Computed values

## Mg2SiGeP2As2 (space group P1), P1 order with 50% unlike pairs
PBEsol+D3(BJ) results
remark: doubtful: it includes the strain energy of another functional's geometry
total energy with respect to the C2 configuration with 67% unlike-atom pairs: 3.398 meV/atom